The Mössbauer hyperfine parameters of 119Sn in Pd₂ZrSn (#194) was studied in r2SCAN, where its chemical isomer shift of tin relative to SnO₂ or CaSnO₃ equals 1.50 mm/s, its tin quadrupole splitting Δ equals -1.51 mm/s, its zz component of the Sn electric-field-gradient tensor in its principal axis system equals 18.2 ×10²¹ V/m² and its electric field gradient asymmetry η at the tin nucleus equals 0.00.
Hf₂AuN (#63) was studied in r2SCAN, where its V/N equals 15 Å³ per atom.
Sr₄GeP (#123) was studied in r2SCAN, where its V/N equals 34 Å³ per atom.
Within r2SCAN+U+rVV10 shifted to the HSE06 gap, Tl2VCl5F (I4mm) is found to have a static index of refraction (electronic only) of 2.10, a high-frequency dielectric constant of 4.40, an index of refraction at 589 nm of 2.24, a birefringence in the long-wavelength limit of 0.053, a birefringence at a wavelength of 589 nm of 0.100 and a direct absorption onset at α = 1 μm⁻¹ of 2.39 eV.
SrNiF₅ (#19) was studied in r2SCAN+U, where its total magnetic moment per atom equals 0.1 μB per atom.
Within r2SCAN, SrCo2SbN (Cmcm) is found to have a Co 3d PDOS per atom integrated over occupied states of 7.7, a DOS-weighted average of E − E_F over occupied Co 3d states of -2.44 eV, a Sb 5s PDOS per atom integrated over occupied states of 1.7, a DOS-weighted average of E − E_F over occupied Sb 5s states of -10.26 eV, a Sb 5p PDOS per atom integrated over occupied states of 4.1 and a DOS-weighted average of E − E_F over occupied Sb 5p states of -3.63 eV.
Within r2SCAN+rVV10, BiMgInCl₆ (#163) is found to have a compression modulus of 20 GPa.
Within r2SCAN, LiNpS₂ (#141) is found to have an average electron effective mass of 0.65 m₀.
Within r2SCAN, CsSrHF₂ (#123) is found to have a m_e* in the ab plane of 0.50 m₀ and a m_e* along c of 4.4 m₀.
WFeNi2 (I-4m2) was studied in r2SCAN, where its heat of formation equals 0.1 eV/atom.
CoPt4Be (P4/mmm) was studied in r2SCAN, where its total magnetic moment per atom equals 0.5 μB per atom.
Within r2SCAN, ScRu₂Sn (#123) is found to have an absorption cross section per unit volume of a small sphere in water from 400 to 700 nm of 10 μm²/μm³ and an absorption cross section per unit volume of a small sphere in water from 700 to 1350 nm of 7.4 μm²/μm³.